Simulation summary

* RhNi₉Cr₂ (space group P4/mmm, #123): DFT-r2SCAN free-carrier plasma frequency 3.92 eV, √⟨v_F²⟩ 2.52 ×10⁵ m/s, ρ_0 × λ 9.53 ×10⁻¹⁶ Ω m², minimum unscreened plasma frequency 3.22 eV, ω_p,max 4.23 eV, best-axis ρλ 8.21 ×10⁻¹⁶ Ω m²
* Cr4Rh7Pt (space group P-1): DFT-r2SCAN free-carrier plasma frequency 3.47 eV, √⟨v_F²⟩ 2.75 ×10⁵ m/s, ρ_0 × λ 12.5 ×10⁻¹⁶ Ω m², minimum unscreened plasma frequency 2.27 eV, ω_p,max 4.31 eV, best-axis ρλ 9.18 ×10⁻¹⁶ Ω m²
* PtRh₆V (space group P4/mmm, #123): DFT-r2SCAN free-carrier plasma frequency 5.94 eV, √⟨v_F²⟩ 4.20 ×10⁵ m/s, ρ_0 × λ 6.48 ×10⁻¹⁶ Ω m², minimum unscreened plasma frequency 5.78 eV, ω_p,max 6.02 eV, best-axis ρλ 6.32 ×10⁻¹⁶ Ω m²
* Nb₄CTe₅ (space group C2/m, #12): DFT-r2SCAN free-carrier plasma frequency 2.27 eV, √⟨v_F²⟩ 3.91 ×10⁵ m/s, ρ_0 × λ 40.7 ×10⁻¹⁶ Ω m², minimum unscreened plasma frequency 1.75 eV, ω_p,max 2.83 eV, best-axis ρλ 29.8 ×10⁻¹⁶ Ω m²
* Pt₂Sc₂Ge₃ (space group Cmcm, #63): DFT-r2SCAN free-carrier plasma frequency 2.27 eV, √⟨v_F²⟩ 3.24 ×10⁵ m/s, ρ_0 × λ 34.5 ×10⁻¹⁶ Ω m², minimum unscreened plasma frequency 1.67 eV, ω_p,max 2.83 eV, best-axis ρλ 23.6 ×10⁻¹⁶ Ω m²
* La₄Ba (space group I4/mmm, #139): DFT-r2SCAN free-carrier plasma frequency 2.40 eV, √⟨v_F²⟩ 2.89 ×10⁵ m/s, ρ_0 × λ 27.2 ×10⁻¹⁶ Ω m², minimum unscreened plasma frequency 0.99 eV, ω_p,max 2.86 eV, best-axis ρλ 19.8 ×10⁻¹⁶ Ω m²
* GaAg₅Te₆ (space group C2/m, #12): r2SCAN+rVV10 free-carrier plasma frequency 3.65 eV, √⟨v_F²⟩ 5.30 ×10⁵ m/s, ρ_0 × λ 21.1 ×10⁻¹⁶ Ω m², minimum unscreened plasma frequency 3.40 eV, ω_p,max 3.86 eV, best-axis ρλ 19.3 ×10⁻¹⁶ Ω m²
* Rh₅MnTi₆ (space group Cmmm, #65): DFT-r2SCAN free-carrier plasma frequency 4.27 eV, √⟨v_F²⟩ 3.16 ×10⁵ m/s, ρ_0 × λ 9.34 ×10⁻¹⁶ Ω m², minimum unscreened plasma frequency 3.46 eV, ω_p,max 5.47 eV, best-axis ρλ 5.91 ×10⁻¹⁶ Ω m²
* CuLaBaSi₃ (space group Fmmm, #69): DFT-r2SCAN free-carrier plasma frequency 2.30 eV, √⟨v_F²⟩ 3.29 ×10⁵ m/s, ρ_0 × λ 32.5 ×10⁻¹⁶ Ω m², minimum unscreened plasma frequency 1.80 eV, ω_p,max 2.63 eV, best-axis ρλ 24.7 ×10⁻¹⁶ Ω m²
* ZnPdDy (space group P6̄2m, #189): DFT-r2SCAN free-carrier plasma frequency 3.80 eV, √⟨v_F²⟩ 3.87 ×10⁵ m/s, ρ_0 × λ 14.7 ×10⁻¹⁶ Ω m², minimum unscreened plasma frequency 3.22 eV, ω_p,max 4.77 eV, best-axis ρλ 9.46 ×10⁻¹⁶ Ω m²
* Sb₃Se₄ (space group C2/m, #12): r2SCAN+rVV10 free-carrier plasma frequency 2.67 eV, √⟨v_F²⟩ 5.40 ×10⁵ m/s, ρ_0 × λ 39.6 ×10⁻¹⁶ Ω m², minimum unscreened plasma frequency 1.35 eV, ω_p,max 3.28 eV, best-axis ρλ 27.8 ×10⁻¹⁶ Ω m²
* NiPdCuZn (space group F-43m): DFT-r2SCAN free-carrier plasma frequency 5.42 eV, √⟨v_F²⟩ 8.50 ×10⁵ m/s, ρ_0 × λ 14.2 ×10⁻¹⁶ Ω m²
* PuFr₂O₅ (space group P4/mmm, #123): r2SCAN+U free-carrier plasma frequency 0.85 eV, √⟨v_F²⟩ 1.20 ×10⁵ m/s, ρ_0 × λ 86.5 ×10⁻¹⁶ Ω m², minimum unscreened plasma frequency 0.23 eV, ω_p,max 1.43 eV, best-axis ρλ 31.2 ×10⁻¹⁶ Ω m²
* AgMg (space group Pnma, #62): DFT-r2SCAN free-carrier plasma frequency 7.17 eV, √⟨v_F²⟩ 11.0 ×10⁵ m/s, ρ_0 × λ 11.3 ×10⁻¹⁶ Ω m², minimum unscreened plasma frequency 6.30 eV, ω_p,max 8.14 eV, best-axis ρλ 9.37 ×10⁻¹⁶ Ω m²
* IrRhTaTi (space group I4̄m2, #119): DFT-r2SCAN free-carrier plasma frequency 5.39 eV, √⟨v_F²⟩ 4.52 ×10⁵ m/s, ρ_0 × λ 8.19 ×10⁻¹⁶ Ω m², minimum unscreened plasma frequency 4.99 eV, ω_p,max 5.58 eV, best-axis ρλ 7.63 ×10⁻¹⁶ Ω m²
* Ag₂Sr₃Si₄ (space group C2/m, #12): DFT-r2SCAN free-carrier plasma frequency 3.04 eV, √⟨v_F²⟩ 4.48 ×10⁵ m/s, ρ_0 × λ 27.0 ×10⁻¹⁶ Ω m², minimum unscreened plasma frequency 1.66 eV, ω_p,max 4.22 eV, best-axis ρλ 15.5 ×10⁻¹⁶ Ω m²